DFT results

When Hg substituting for In in tetragonal InPtMg2Sr in I4mm, tetragonal (1 in 5) is calculated with HISS, the density of electronic states g(E) within roughly 0.4 eV on either side of the Fermi level is 0.429 states/eV per atom.